Computed values

At the PBEsol level, the band of the antisymmetric deformation of CH3 bonded to Si (4 modes per cell) at the reacting site after the step O-H* + SiMe3(NC4H8) → O-SiMe2(NC4H8)* + CH4 on (101)-oriented alpha-cristobalite SiO₂ with 4.9 Q3 Si-OH surface sites per nm² (cell covering 1.6 square nanometres) (remark: such values missed their lab check in r2SCAN+rVV10; the product may have lower forms) shows an ω_harm (intensity-weighted mean) of 1383 cm^-1.
At the r2SCAN+rVV10 level, the band of the O-H stretch of weakly hydrogen-bonded OH bonded to Ga (one mode per cell) at the reacting site before the step O-H* + Si2Cl6 → O-Si(SiCl3)Cl2* + HCl (SiCl3 = trichlorosilyl) on a-InGaZnO₄ surface at a coverage of 6.9 OH/nm² (cell covering 1.2 square nanometres) (remark: such values missed their lab check in r2SCAN+rVV10; one small patch, and a learned potential made the glass) shows a harmonic vibrational frequency of 3688 cm^-1 and a harmonic freq. (deuterated, H → D) of 2685 cm^-1.
At the PBEsol level, the band of the bend of SiH bonded to three Si (8 modes per cell) beside the reacting site before the step GeCl4(g) → GeCl3* + Cl* (at two bonded surface atoms (bare Si and bare Si)) on otherwise H-terminated Si(110) (cell covering 1.3 square nanometres) shows an ω_harm (intensity-weighted mean) of 589 cm^-1.
At the PBEsol at r2SCAN's lattice level, the B_Ga–P_N complex in α-gallium mononitride (charge 0, Cs symmetry, local vibrational mode: the 3rd highest of 7, mostly of atoms other than the defect's B, in a phonon gap) (remark: its lab check passed, but had no case like this) shows a harmonic frequency of 452 cm^-1.
According to rev-vdW-DF2, the band of the umbrella of CH3 bonded to Si (3 modes per cell) at the reacting site after the step O-H* + SiMe3(NMe2) → O-SiMe3* + HNMe2 on AlN(10-10), with one OH on each top Al and one H on each top N (0.9 nm² cell) (remark: the product may have lower forms) has an ω_harm (intensity-weighted mean) of 1228 cm^-1.
According to PBEsol, the band of the antisymmetric C-H stretch of CH3 bonded to N (2 modes per cell) at the reacting site after the step SiMe3(NMe2) → SiMe3* + NMe2* on pristine Cu(111) slab (cell covering 0.9 square nanometres) (remark: such values missed their lab check in r2SCAN+rVV10; the product may have lower forms) has an ω_harm (intensity-weighted mean) of 2931 cm^-1.
According to rev-vdW-DF2, the band of the Si-N stretch of NH2 bonded to Hf and Si (3 modes per cell) at the reacting site before the step N-H* + N-Hf(NH2)3* → (N)2Hf(NH2)2* + NH3 (earlier: HfCl4 binds at N-H and loses Cl as HCl, then NH3 replaces the grafted group's Cl with NH2, releasing HCl (three times)) on (0001)-oriented β-Si₃N₄ with 6.0 NH₂ and 6.0 NH surface species per nm² (cell covering 1.5 square nanometres) (remark: such values missed their lab check in r2SCAN+rVV10) has an ω_harm (intensity-weighted mean) of 772 cm^-1.
According to HSE06, the N_S–Ta_Mo complex in 2H-moly disulfide [P6₃/mmc, hexagonal] (2H polytype, at the measured lattice, charge -1, Cs symmetry, local vibrational mode: the 3rd highest of 3) has a harmonic frequency of 527 cm^-1.
According to rev-vdW-DF2, the band of the antisymmetric La-O stretch of O bonded to Hf and three La (one mode per cell) at the reacting site after the step HfCl4 → HfCl3* + Cl* on uncovered hexagonal La₂O₃(0001) (cell covering 1.2 square nanometres) (remark: such values missed their lab check in r2SCAN+rVV10; other bonds also changed, which the equation doesn't show; the product may have lower forms; less sure, as it couples to atoms that were held) has a harmonic vibrational frequency of 389 cm^-1.
At the HSE06 at r2SCAN's lattice level, B on Ga's site next to O on As's site in zinc-blende GaAs [F-43m] (charge -1, Cs symmetry, local vibrational mode: the highest of 4, mainly a stretch of O-B) shows an ω_harm (64-site cell, 1 k-point) of 1321 cm^-1.
According to r2SCAN+rVV10, a gain peak (mostly the antisymmetric stretch of H bonded to B and Ru) in the infrared difference spectrum (after less before, reacting groups only, field normal to the surface, 20 cm-1 line width) of the step BH3 → BH2* + H* on bare Ru(0001) (1.0 nm² cell) (remark: such values missed their lab check in r2SCAN+rVV10; the product may have lower forms) has a harmonic vibrational frequency of 1157 cm^-1.
At the PBEsol level, the band of the Hf-O stretch of OH bonded to three Hf (mixed with the symmetric Hf-O stretch of OH bonded to two Hf; the higher in wavenumber of 2 such; one mode per cell) at the reacting site before the step O-H* + O-HfCl3* → (O)2HfCl2* + HCl (earlier: HfCl4 binds at O-H and loses Cl as HCl; one surface proton had also moved) on hydroxylated m-HfO₂(001) surface at a bridging OH coverage of 7.6 nm⁻² (cell covering 1.1 square nanometres) (remark: such values missed their lab check in r2SCAN+rVV10; less sure, as it couples to atoms that were held) shows a harmonic vibrational frequency of 493 cm^-1.
At the HSE06 level, the N_B–Hᵢ complex in h-boron nitride (at the measured lattice, charge 0, Cs symmetry, local vibrational mode: the only one, mainly a stretch of N-H) shows a harmonic frequency of 3659 cm^-1.
At the rev-vdW-DF2 level, the band of the bend of OH bonded to Al and Hf (the lower in wavenumber of 2 such; one mode per cell) at the reacting site after the step O-H* + HfCl4 → O-HfCl3* + HCl on OH-terminated α-Al₂O₃(11̄02) with 4.1 terminal OH nm⁻² and 4.1 bridging OH nm⁻² (cell covering 1.2 square nanometres) (remark: such values missed their lab check in r2SCAN+rVV10; the product may have lower forms) shows a harmonic vibrational frequency of 832 cm^-1.
At the PBEsol at r2SCAN's lattice level, the B_Si–C_Si complex in 3C-carborundum (3C polytype, charge 0, Cs symmetry, local vibrational mode: the 3rd highest of 6, mostly of atoms other than the defect's C and B, in a phonon gap) (remark: its lab check passed, but had no case like this) shows a harmonic frequency of 699 cm^-1.
According to HSE06 at r2SCAN's lattice, the Al_Y–Ge_Y complex in bixbyite yttrium sesquioxide (charge -1, C1 symmetry, local vibrational mode: the 3rd highest of 3 found about its light atoms, mostly of atoms other than the defect's Al) (remark: its lab check passed, but had no case like this; may lie within the host's longitudinal optical band) has a harmonic frequency of 629 cm^-1.
At the r2SCAN+rVV10 level, the band of the scissor of CH2 bonded to C and Ir (one mode per cell) at the reacting site after the step Ru(EtCp)2 → C14H17Ru* + H* (Ru(EtCp)2 dissociates at a C-H bond of an ethyl's CH3) on Ir(111), with a quarter layer of O in fcc hollows (2×2) (cell covering 1.0 square nanometres) (remark: such values missed their lab check in r2SCAN+rVV10; the product may have lower forms) shows a harmonic vibrational frequency of 1418 cm^-1.
According to HSE06, Si on Ge's site next to interstitial O in diamond-cubic Ge [Fd-3m] (at the measured lattice, charge 0, Cs symmetry, local vibrational mode: the 3rd highest of 4, mainly a stretch of Ge-Si) has an ω_harm (64-site cell, 1 k-point) of 422 cm^-1.
At the PBEsol level, the band of the antisymmetric Co-C stretch of CH bonded to two C and Co (one mode per cell) at the reacting site after the step CoCp(CO)2 → Co(C5H5)(CO)* + CO* on pristine Mo(110) slab (cell covering 1.1 square nanometres) (remark: such values missed their lab check in r2SCAN+rVV10; the product may have lower forms) shows a harmonic vibrational frequency of 367 cm^-1.
At the r2SCAN+rVV10 level, the band of the Si-H stretch of SiH bonded to two Ge and Si (one mode per cell) at the reacting site before the step Cl* + H* → HCl(g) (at neighbouring atoms of two dimers in one row (Si-Cl and Si-H)) on otherwise clean Si0.25Ge0.75(001)-2×1 (cell covering 2.5 square nanometres) shows a harmonic vibrational frequency of 2171 cm^-1, a Morse-corrected vibrational frequency of 2091 cm^-1 and a harmonic freq. (deuterated, H → D) of 1562 cm^-1.
At the PBEsol at r2SCAN's lattice level, the B_Ge–Oᵢ complex in zincblende SiGe (an ordered alloy, charge -1, Cs symmetry, local vibrational mode: the 2nd highest of 11) shows an ω_harm (64-site cell, 1 k-point) of 750 cm^-1.
According to rev-vdW-DF2, the band of the rock of CH3 bonded to N (mixed with the antisymmetric N-C stretch of CH3 bonded to N; the 3rd highest in wavenumber of 3 such; one mode per cell) at the reacting site after the step SiMe3(NMe2) → SiMe3* + NMe2* on clean (1̄11) facet of m-ZrO₂ (cell covering 1.3 square nanometres) (remark: such values missed their lab check in r2SCAN+rVV10; the product may have lower forms) has a harmonic vibrational frequency of 1014 cm^-1.
At the r2SCAN level, the Si_Ga–Vac_Ga complex in zincblende gallium monophosphide (charge 0, Cs symmetry, local vibrational mode: the 4th highest of 4, mostly of atoms other than the defect's Si, in a phonon gap) (remark: its lab check passed, but had no case like this; the ground state's spin is unsure; a nearby empty level may soften the modes too much) shows a harmonic frequency of 276 cm^-1 and a harmonic frequency with the defect's ²⁸Si replaced by ³⁰Si of 275 cm^-1.
At the r2SCAN+rVV10 level, the band of the wag of NH2 bonded to N and Rh (mixed with the bend of NH bonded to N and two Rh; one mode per cell) at the reacting site after the step N2H4 → NHNH2* + H* (N2H4 dissociates at a bond to H) on bare Rh(111) (1.0 nm² cell) (remark: such values missed their lab check in r2SCAN+rVV10; the product may have lower forms) shows a harmonic vibrational frequency of 1048 cm^-1 and a harmonic freq. (deuterated, H → D) of 768 cm^-1.